Within r2SCAN+rVV10, HfO2 with the monoclinic P21/c structure, Mg acceptors on 6.25% of the cation sublattice, O-site vacancies (3.12%) providing charge compensation (clamped to the polar phase's (111) plane at -2% biaxial strain, in its own lowest orientation, one quasi-random Hf30Mg2O62 cell) (remark: the monoclinic phase is strongly distorted) is found to have a Z*(Mg), mean of 2.25 e, a Z*(Hf), mean of 5.09 e and a Z*(O), mean of -2.54 e.